First-principles data

Crystal & System & Theory & Remark & Total electron-impact ionization cross section at 10 eV [Å²] & Total electron-impact ionization cross section at 12 eV [Å²] & Total electron-impact ionization cross section at 15 eV [Å²] & Total electron-impact ionization cross section at 20 eV [Å²] & Total electron-impact ionization cross section at 30 eV [Å²] & Total electron-impact ionization cross section at 50 eV [Å²] \\
\hline
gaseous SeH(NEt2) & name: (diethylamido)hydridoselenium & binary-encounter-Bethe (BEB) theory on G0W0 levels//ωB97X-D3(BJ) & not checked against measurements & 0.403 & 1.22 & 3.31 & 7.64 & 13.8 & 18.4 \\